Computed values

Q: What does LAK on r2SCAN geometries give for InAs (F-43m) with a substitutional mercury concentration of 1.1×10²¹ cm⁻³ (6.25% of the indium sublattice) (periodic impurity array (q = 0), undoped r2SCAN+rVV10 latt. params., w/o SOC) (remark: not checked against measurements)?
A: The energy difference between the valence band edge and the Fermi level (Ev − EF) is 0.241 eV and the height of the conduction-band minimum (CBM) above the Fermi energy is 0.688 eV.

Q: What does r2SCAN+rVV10 give for monoclinic P21/c HfO2 (coherent with the (101) plane of the polar phase at +3% biaxial strain, in its own most stable orientation) (remark: not checked against measurements)?
A: The energy referenced to the polar Pca21 film is -57.9 meV per formula unit.